formula, symmetry, system, method, remark, highest phonon wavenumber at q = 0 (without LO–TO splitting) [cm⁻¹]
CaNiSe2, Cmcm, -, HSEsol, without LO-TO splitting, 331
ZrPtS3Te, P3m1, "+1% biaxial strain in the (0001) plane, other dimensions held", r2SCAN+D3(BJ), without LO-TO splitting, 321